HgZn₂S₃ [P6₃mc], mercury-site indium, 1 in 6 by DFT (PBE) → substitution energy -0.30 eV